First-principles data

## cleavage of the AsF3–O bond in gas-phase AsOF3
ωB97M-V//ωB97X-D3(BJ) results
remark: not checked against measurements; unsure, as CCSD(T) disagrees
bond strength (BDE, 0 K): 2.61 eV

## a-In-Zn-O (cation ratio In:Zn = 1:1), O atom (bonded to 4 In; 2.86 Å from the defect) at interstitial H (charge -1; as H on metal; nearest metals In at 1.8 Å, Zn at 2.3 Å, Zn at 2.7 Å, Zn at 2.9 Å and Zn at 3.0 Å)
LAK on r2SCAN geometries results
remark: such values missed their lab check; a learned potential made the glass; usually not the lowest form at this charge; includes a lasting rearrangement of the glass
nuclear quadrupole coupling constant C_Q of ¹⁷O: 1.26 MHz

## gas-phase dissociative ionization e⁻ + MoCp(CO)(NO) → MoCp(CO)⁺ + NO + 2 e⁻
ωB97M-V//ωB97X-D3(BJ) results
remark: not checked against measurements; far from the other functionals
0 K thermochemical threshold energy: 9.34 eV

## In-Ga-Zn oxide (amorphous, 2:3:1 metal atomic ratio), O atom (bonded to 2 In, 1 Ga and 1 Zn; 2.75 Å from the defect) at interstitial H (charge -1; as H on metal; nearest metals Ga at 1.6 Å, In at 2.2 Å, Ga at 3.0 Å, Zn at 3.0 Å and Ga at 3.3 Å)
r2SCAN meta-GGA results
remark: such values missed their lab check; a learned potential made the glass; usually not the lowest form at this charge; includes a lasting rearrangement of the glass; the sign means little, as η is near 1
nuclear quadrupole coupling constant C_Q of ¹⁷O: -2.43 MHz
electric field gradient asymmetry parameter: 0.94

## hydroxylated monoclinic HfO2(-111), with 2.3 terminal OH and 2.3 bridging OH per nm², Si atom (bonded to 3 O and C, and to O of the surface) of intact adsorbed (3-aminopropyl)triethoxysilane, coverage 0.76 per nm²
HSE06 ΔSCF on r2SCAN+rVV10 geometries results
remark: not checked against measurements; partly dissociated, with a bond stretched by over 18%; a bond of the surface opens
core-level Si 2p3/2 binding-energy shift (relative to Si bonded to 3 O and C in gaseous APTES): -0.14 eV

## vacuum-separated ZrO2 (001) slab containing 4 cation layers and constructed from the monoclinic structure (space group P21/c), O → 2 F substitution, 2 per 27 Å² on each side
r2SCAN+rVV10 results
remark: not checked against measurements
surface energy σ (mean of both faces, relative to the crystal and free HF and H2O at 0 K): -0.98 J/m²
energy measured from bulk monoclinic (P21/c) and reservoirs of free HF and H2O at 0 K: -409.2 meV per cation
E_sub per substitution of 2 F for one O on the pristine slab, using HF and producing H2O (negative when energetically favoured): -2.320 eV
absolute difference in E_vac between the top and bottom surfaces: 0.01 eV
ionization potential change ΔI compared with the bare slab (bulk valence band top to vacuum level, both faces averaged): 1.71 eV

## cubic ZnTe, Ni_Zn
HSE06 hybrid DFT results
remark: spin-orbit coupling matters here, and is left out; less sure for a partly filled d or f shell; this method missed its lab check
acceptor ionization energy (0/-1): 0.99 eV
charge-state transition level (0/-1) under the CBM: 1.33 eV

## the gas-phase dissociation YCl3(NH3) → YCl2(NH3) + Cl
PBE0-D3(BJ)//ωB97X-D3(BJ) results
remark: not checked against measurements
bond strength (BDE, 0 K): 5.60 eV

## gas-phase reaction SiCl2I2 → SiCl2 + I2
CCSD(T)//PBE0-D3(BJ) results
remark: not checked against measurements
reaction enthalpy at 298 K: 282.8 kJ mol⁻¹

## ordered Hf0.5Zr0.5O2 (P2_1), La_Zr, chemically ordered alloy, elemental reservoirs (Δμ_i = 0 for all species)
rev-vdW-DF2 with HSE06 band edges results
remark: not checked against measurements
formation energy ΔE_f with the Fermi level at the center of the bandgap: 1.55 eV
energetically most favorable charge state, Fermi level halfway between VBM and CBM: -1 e

## oxygen vacancy with incorporated hydrogen near the interface between amorphous Al2O3 and the amorphous In3GaZn2O8 beneath it, d_int = 1.3 Å (in a-In3GaZn2O8, from interface #1)
TASK results
remark: one site in one model; shallow levels aren't counted; the passivant doesn't stay bonded at the defect; includes a wider rearrangement of the stack
most stable defect charge state with the Fermi energy at the amorphous In3GaZn2O8 valence-band edge: 3 e
stable charge state at the CBM of amorphous In3GaZn2O8: 1 e

## clean Ir(111), C atom (in C14H17Ru; bonded to 2 H and C, and to Ir of the surface) of the adsorbed product of the step Ru(EtCp)2 → C14H17Ru* + H* (Ru(EtCp)2 dissociates at a C-H bond of an ethyl's CH3), coverage 0.98 × 10¹⁴ cm⁻²
r2SCAN+rVV10 results
remark: the product may have lower forms
shortest C–H bond: 1.09 Å
largest bond length d(C–H): 1.10 Å
interatomic distance between bonded C atoms: 1.53 Å
length of the C-Ir bond to the substrate: 2.12 Å
vertical offset Δz from the highest non-H atom of the pre-adsorption surface: 2.2 Å

## lone Co ad-atom on Rh(111), not reacted with the substrate
r2SCAN+rVV10 results
remark: this method missed its lab check; the slab's magnetism may be an artefact
adatom binding energy E_b, free-atom reference (positive = bound): 3.82 eV

## clean Pt(111), reaction [C4H9S]* + MoO2Cl2 → Cl* + [C4H9S]MoO2Cl at a full inhibitor layer of butanethiol (bound by BuSH → C4H9S* + ½ H2; 5.4 per nm²), less one molecule per cell,, in-plane cell area 1.67 nm²
r2SCAN+rVV10 results
remark: not checked against measurements; from a constrained structure, not a true saddle; the products lie above the transition state; the top may be a constrained point on the way into the layer
apparent barrier (transition state vs. separated reactants): -0.21 eV

## loss of H⁺ from [In(HSO4)(H2O)5]²⁺ to form [In(SO4)(H2O)5]⁺ in aqueous solution, ligand, in any protonation state: sulfate
PBE0-D3(BJ)/SMD//B3LYP-D4 with 12 explicit outer waters results
remark: the same calculation in ωB97M-V/SMD missed its lab check; the method's mean absolute error on like measurements is 2.2 log units
negative base-10 logarithm of the acid dissociation constant at 25 °C: -4.6

## one N atom replacing one O atom in amorphous In-Ga-Zn oxide (In:Ga:Zn atomic ratio 2:1:1)
r2SCAN meta-GGA results
remark: a learned potential made the glass; not checked against measurements, and a related check on crystals missed; a single hole may be bound too weakly
standard deviation over sites of the effective correlation energy U: 0.52 eV